Calculated properties

Q: What does WC give for Mn2FePtPd2 (space group P4mm) ([110] axis strained uniaxially by +3%) (remark: not the ground state)?
A: The DOS within ~0.2 eV of E_F is 0.680 states/eV per atom, the spin polarization near the Fermi level is -59.97 % and the maximum atom-resolved spin moment is 3.815 Bohr magnetons.

Task: estimate the SevenNet-0 (machine-learned potential) result for InNiSb (space group F-43m).
Answer: polycrystalline longitudinal sound velocity 3.695 km/s, v_t (polycrystal) 1.459 km/s and Debye temperature from elastic constants 180.1 K